First-principles data

| Formula | Space group | Case | Method | Remark | Result |
|---|---|---|---|---|---|
| Al4GePt3Sr2 | #115 | lead at the germanium position, 1 in 4 | r2SCAN+SOC | - | density of states within about 0.4 eV of the Fermi energy 0.454 states/eV per atom |
| Al12Mo | #204 | titanium at the aluminum position, 4.17% Ti | r2SCAN+SOC | - | density of states within about 0.4 eV of the Fermi energy 0.374 states/eV per atom |
| Pb8Sc3Zr5 | #8 | - | SCAN | - | density of states within about 0.4 eV of the Fermi energy 0.476 states/eV per atom |
| AlCo8Ir4TaTi2 | #42 | - | PBEsol | - | density of states within about 0.4 eV of the Fermi energy 1.144 states/eV per atom; near-EF spin polarization -14.63 %; largest atomic spin magnetic moment 0.596 Bohr magnetons; ΔH_mix relative to TiTaIr2Co4 (Pmm2) and TiAlIr2Co4 (Pmm2) 10.47 meV per atom |
| Au4AgCu2 | Pbam | neutral Cu-on-Au antisite (11-fold site), 28-atom cell | LDA | - | density of states within about 0.4 eV of the Fermi energy 0.307 states/eV per atom |
| AsCuPd5 | #123 | - | WC | - | density of states within about 0.4 eV of the Fermi energy 0.633 states/eV per atom |
| Pt2Te3 | #166 | sulfur at the tellurium position (site 1 of 3), 16.7% S | PBEsol | doubtful: it relaxed to a cell whose proportions differ from the given one's by over 8% | density of states within about 0.4 eV of the Fermi energy 0.354 states/eV per atom |
| In3SbTe2 | #164 | selenium at the tellurium position, 1 in 8 | r2SCAN+D4+SOC | - | density of states within about 0.4 eV of the Fermi energy 0.311 states/eV per atom |
| Au2Sn2Sr3 | #12 | neutral antisite gold on the tin sublattice, 28-atom cell | rev-vdW-DF2 | - | density of states within about 0.4 eV of the Fermi energy 0.513 states/eV per atom |
| CaLaRh2 | P4/mmm | neutral Rh vacancy, 32-atom cell | PBEsol | - | density of states within about 0.4 eV of the Fermi energy 0.447 states/eV per atom |
| Ir3VY2 | #166 | - | HISS+SOC | - | density of states within about 0.4 eV of the Fermi energy 0.427 states/eV per atom |
| Al3CuRh | #156 | - | PBEsol | - | density of states within about 0.4 eV of the Fermi energy 0.249 states/eV per atom; ΔH_mix relative to Cu2Al3 (P-3m1) and Rh2Al3 (P-3m1) -100.1 meV per atom |
| Se4Ta7Y | #38 | middle pair | LDA | - | density of states within about 0.4 eV of the Fermi energy 0.620 states/eV per atom |
| Fe3Co5 | P3m1 | Au substituting for Co (site 1 of 5), 20% Au | TASK | - | density of states within about 0.4 eV of the Fermi energy 0.829 states/eV per atom; near-EF spin polarization -70.17 %; largest atomic spin magnetic moment 3.070 Bohr magnetons |
| Sr2TaNb4CO8 | Imma | close pair | HISS | - | density of states within about 0.4 eV of the Fermi energy 0.139 states/eV per atom |
| Ba2Ge4Rh5 | #69 | - | PBEsol | - | density of states within about 0.4 eV of the Fermi energy 0.408 states/eV per atom |
| C3Mo2SiTi6 | #5 | - | PBEsol | - | density of states within about 0.4 eV of the Fermi energy 0.629 states/eV per atom |
| Sn3Zr5 | #193 | aluminum at the tin position, 1 in 12 | r²SCAN | - | density of states within about 0.4 eV of the Fermi energy 0.571 states/eV per atom |
| HfPt2Se8Sn | #12 | neutral selenium-site vacancy (site 1 of 4), 24-atom cell | OFR2 | - | density of states within about 0.4 eV of the Fermi energy 0.268 states/eV per atom |
| C4MoSiW2 | #156 | neutral antisite silicon on the molybdenum sublattice, 32-atom cell | LDA | - | density of states within about 0.4 eV of the Fermi energy 0.485 states/eV per atom |
| Al2AsN | #156 | - | SCAN | - | density of states within about 0.4 eV of the Fermi energy 0.077 states/eV per atom |
| Te5Ti3 | #2 | neutral titanium-site vacancy (site 3 of 4), 32-atom cell | PBEsol | - | density of states within about 0.4 eV of the Fermi energy 0.643 states/eV per atom |
| HfNiP | #62 | - | PBEsol | - | density of states within about 0.4 eV of the Fermi energy 0.492 states/eV per atom |
| Pd5Al3 | P63/mcm | neutral Al vacancy, 32-atom cell | rSCAN | - | density of states within about 0.4 eV of the Fermi energy 0.364 states/eV per atom |